We ran rev-vdW-DF2 on tetradymite (Bi2Te2S) (space group R-3m) and found that its total magnetic moment per atom is 0.00 μ_B/atom.
When Ba2La2O5 (space group Pbam) is calculated with r2SCAN, the total magnetic moment per atom is 0.00 μ_B/atom.